Simulation summary

With r2SCAN, we obtain for a Zn atom (with a share of the trapped electrons; neighbours O at 2.02, 2.04 and 2.13 Å; nearest metal In at 2.61 Å; 1.7 Å from the defect) at an O vacancy holding one H (charge -1; as H on metal; the missing O was bonded to 3 In and 1 Zn; nearest metals Zn at 1.7 Å, In at 2.0 Å, In at 2.3 Å, In at 2.3 Å and Zn at 3.0 Å) in a-InGaZnO₄ (remark: not checked against measurements; a learned potential made the glass; it may ionize in a larger cell; metals trap two of the electrons, and in HSE06 such forms are almost never as stable as charge +1; without the cell's charged background, about 0.2 eV higher per unit of positive charge; with the core hole its sign may differ) an initial-state Zn 1s binding-energy shift (relative to its element's mean in the defect-free film) of 0.62 eV and an initial-state Zn 1s binding-energy shift (relative to the same atom without the defect) of 0.39 eV.
With r2SCAN, we obtain for a Zn atom (bonded to 4 O; 2.97 Å from the defect) at an O vacancy holding one H (charge +1; as H on metal; the missing O was bonded to 1 In, 1 Ga and 2 Zn; nearest metals Ga at 1.7 Å, In at 2.2 Å, Zn at 2.9 Å, Zn at 3.0 Å and Zn at 3.0 Å) in amorphous indium gallium zinc oxide with an atomic ratio of In:Ga:Zn = 3:1:2 (remark: not checked against measurements; a learned potential made the glass; includes a lasting rearrangement of the glass; without the cell's charged background, about 0.2 eV higher per unit of positive charge; with the core hole its sign may differ) an initial-state Zn 1s binding-energy shift (relative to its element's mean in the defect-free film) of 0.10 eV and an initial-state Zn 1s binding-energy shift (relative to the same atom without the defect) of 0.30 eV.